{"compound": "vacuum-separated ZrO₂ (101) slab containing 6 cation planes and constructed from the tetragonal structure (space group P42/nmc)", "system": "Miller indices based on a 3.6 × 3.6 × 5.2 Å unit cell, unpassivated, 2 Nd_Zr + 1 V_O per 45 Å² cell, Nd in the surface cation layer", "method": "r²SCAN+rVV10", "remark": "not checked against measurements", "mean effective coordination number (ECoN) of Nd": 6.6, "⟨d_bond⟩ of Nd [Å]": 2.406, "mean Nd Bader charge [e]": 2.17, "minimum Nd–Nd separation [Å]": 3.57, "separation of the closest Nd–V_O pair [Å]": 4.09, "change in bond vectors far from the dopant atoms (mean) [Å]": 0.02}